Calculated properties

r2SCAN ΔSCF on r2SCAN+rVV10 geometries run on a-HfO2 (6.7 OH/nm²), surface Hf atom (bonded to 6 O, and to F of the adsorbate; 3.3 Å below the adsorbate-free surface's top heavy atom; one of 2 alike) beside reacted F2 (split into 2 × F (on Hf)), coverage 0.84 per nm² (remark: its lab check passed, but had no case like this; one small patch, and a learned potential made the glass; its calibration, in a metal, may not carry over; other products may be lower; less sure for a transition metal in a compound) finished: Hf 4f7/2 core ionization energy (relative to the vacuum level of the surface with no adsorbate, calibrated using one experimental peak) = 20.85 eV